Simulation summary

Formula, Symmetry, System, Functional, Remark, Substitution energy E_sub [eV]
triiron silicide, Fm-3m, "hafnium substitutional on iron (next to 4 Fe and 4 Si), 1 in every 24 substituted", r2SCAN-L, doubtful: it includes the strain energy of another functional's geometry, 0.9
Hf5GaSb3, P63/mcm, "bismuth substitutional on antimony, 1 in every 12 substituted", r²SCAN, -, 1.0
TaMoTe4, -, "bismuth substitutional on tellurium (site 2 of 4) in a sheet, 1 in every 24 substituted", PET-OMat-S (machine-learned potential), -, 1.1
HfZr3C2N2, Pmm2, "molybdenum substitutional on zirconium (site 3 of 3), 1 in every 12 substituted", BLYP, doubtful: it includes the strain energy of another functional's geometry, 2.4